Calculated properties

Compound & Space group & Functional & Remark & Relative total energy (P41212 phase taken as zero) [meV atom⁻¹] \\
\hline
GeSe$_{2}$ & P6$_{3}$/mmc & optB88-vdW & doubtful: it includes the strain energy of another functional's geometry & 223.0 \\